Computed values

| crystal | method | theoretical band gap [eV] | measured |
|---|---|---|---|
| 3C-SiC | HSE06@PBE | 2.3 | band gap 2.2 eV (3C, bulk) |